{"formula": "KCoMnAs2", "sg": "I-4m2, tetragonal", "xc": "GGA-PBEsol", "density of electronic states g(E) within roughly 0.2 eV on either side of the Fermi level [states/eV per atom]": 0.383, "spin polarisation near the Fermi level [%]": -29.77, "maximum atom-resolved spin moment [μ_B]": 2.058}
{"formula": "ferrite (elemental iron)", "xc": "GGA-PBE", "density of electronic states g(E) within roughly 0.2 eV on either side of the Fermi level [states/eV per atom]": 0.962, "average vF [10⁵ m/s]": 3.965, "spin polarisation near the Fermi level [%]": 47.85, "maximum atom-resolved spin moment [μ_B]": 2.205, "measured": "ordered moment 2.22 μB (bcc, for Fe, polarised neutron diffraction)"}
{"formula": "SrAgCoAs2", "sg": "P4/nmm, tetragonal", "case": "(100) slab, 6.5 Å thick", "xc": "GGA-PBE", "density of electronic states g(E) within roughly 0.2 eV on either side of the Fermi level [states/eV per atom]": 0.599}
{"formula": "Ta2W2Mo", "sg": "I4mm, tetragonal", "case": "(110) slab, 4.6 Å thick", "xc": "GGA-PBE", "density of electronic states g(E) within roughly 0.2 eV on either side of the Fermi level [states/eV per atom]": 1.419}
{"formula": "WGe2 (tungsten digermanide)", "sg": "I4/mmm, tetragonal", "xc": "r2SCAN+rVV10", "density of electronic states g(E) within roughly 0.2 eV on either side of the Fermi level [states/eV per atom]": 0.198, "average vF [10⁵ m/s]": 4.669}
{"formula": "TiZn", "case": "(110) film, about 9 Å thick, with Pd for the outermost Zn", "xc": "DFT-LDA", "density of electronic states g(E) within roughly 0.2 eV on either side of the Fermi level [states/eV per atom]": 0.909}
{"formula": "CaPd2P2", "sg": "I4/mmm", "case": "(100) surface, 4.1 Å film", "xc": "GGA-PBE", "remark": "doubtful", "density of electronic states g(E) within roughly 0.2 eV on either side of the Fermi level [states/eV per atom]": 0.226}
{"formula": "CoAl3", "sg": "Pm-3m, cubic", "xc": "GGA-PBEsol", "density of electronic states g(E) within roughly 0.2 eV on either side of the Fermi level [states/eV per atom]": 0.374}
{"formula": "osbornite (titanium mononitride)", "xc": "r²SCAN", "density of electronic states g(E) within roughly 0.2 eV on either side of the Fermi level [states/eV per atom]": 0.409, "average vF [10⁵ m/s]": 7.273}
{"formula": "ZrN (zirconium mononitride)", "case": "(10-10) surface slab, about 11 Å thick, with arsenic in place of the outermost nitrogen", "xc": "r²SCAN", "remark": "doubtful", "density of electronic states g(E) within roughly 0.2 eV on either side of the Fermi level [states/eV per atom]": 0.337}
{"formula": "PtCuAl4", "sg": "I422", "case": "(100) surface, 9.2 Å film", "xc": "r²SCAN", "density of electronic states g(E) within roughly 0.2 eV on either side of the Fermi level [states/eV per atom]": 0.326}
{"formula": "B2 ruthenium monoaluminide", "sg": "Pm-3m, cubic", "case": "(110) slab, 10.6 Å thick", "xc": "r2SCAN+D3(BJ)+SOC", "density of electronic states g(E) within roughly 0.2 eV on either side of the Fermi level [states/eV per atom]": 0.932}
{"formula": "LaPt2GeSi", "sg": "P4/nmm, tetragonal", "case": "(100) slab, 6.5 Å thick", "xc": "GGA-PBE", "density of electronic states g(E) within roughly 0.2 eV on either side of the Fermi level [states/eV per atom]": 0.636}
{"formula": "PdSi", "sg": "Pmmn", "case": "(001) surface, 20.0 Å film", "xc": "vdW-DF", "density of electronic states g(E) within roughly 0.2 eV on either side of the Fermi level [states/eV per atom]": 0.205}
{"formula": "GeSb2Te4 (GST-124)", "sg": "R-3m, rhombohedral", "case": "(10-11) slab, 7.3 Å thick", "xc": "PBE+rVV10L", "density of electronic states g(E) within roughly 0.2 eV on either side of the Fermi level [states/eV per atom]": 0.504}
{"formula": "fluorite-type cobalt disilicide", "sg": "Fm-3m, cubic", "case": "(311) slab, 8.0 Å thick", "xc": "GGA-PBE", "density of electronic states g(E) within roughly 0.2 eV on either side of the Fermi level [states/eV per atom]": 0.517}